With PBE+D3(BJ), we obtain for ordered AlSe0.5S0.5 (space group P-3m1, trigonal) (remark: without LO-TO splitting) an ω_max(Γ) of 478 cm^-1. With r2SCAN+D3(BJ), we obtain for HgBr2 (space group P42/nmc) (-3% biaxial strain in the (001) plane, other dimensions held) (remark: without LO-TO splitting) an ω_max(Γ) of 179 cm^-1. With PET-MAD-S 1.6 (machine-learned potential), we obtain for HfZr2WBr12 (space group R-3m, rhombohedral) (remark: without LO-TO splitting) an ω_max(Γ) of 263 cm^-1. Calculations on KInBr2 (space group P-3m1, trigonal) with PET-OMAD-S (machine-learned potential) (remark: without LO-TO splitting) yield an ω_max(Γ) of 128 cm^-1. Calculations on Cr3GaO (space group Pm-3m) (at 15 GPa) with DFT (r2SCAN) (remark: without LO-TO splitting) yield an ω_max(Γ) of 632 cm^-1. Calculations on alpha-LiFeO2-type LiInO2 ((001)-plane biaxial strain: -1.2%) with PBE+D3 (remark: without LO-TO splitting) yield an ω_max(Γ) of 560 cm^-1. Calculations on a two-dimensional (2D) nanosheet of NiO (isotropic in-plane strain of +1%) with rigid-ion Morse (force field) (remark: without LO-TO splitting) yield an ω_max(Γ) of 503 cm^-1. With PET-OMat-S (machine-learned potential), we obtain for Ga5NP3As (space group Cm) (remark: without LO-TO splitting) an ω_max(Γ) of 540 cm^-1. With PET-MAD-S 1.6 (machine-learned potential), we obtain for NaCsGeH6 (space group F-43m, cubic) (remark: without LO-TO splitting) an ω_max(Γ) of 1721 cm^-1. With DFT (r2SCAN), we obtain for Ba2AgSb (space group Fm-3m) (+3.38% shear strain between [110] and [001]) (remark: without LO-TO splitting) an ω_max(Γ) of 98 cm^-1. Calculations on CuAu-I ordered In0.5Ga0.5As ((001)-plane biaxial strain: +0.8%) with CHGNet 0.3.0 (machine-learned potential) (remark: without LO-TO splitting) yield an ω_max(Γ) of 168 cm^-1. With SevenNet-0 (machine-learned potential), we obtain for Y2Al3BN6 (space group Cm, monoclinic) (remark: without LO-TO splitting) an ω_max(Γ) of 953 cm^-1.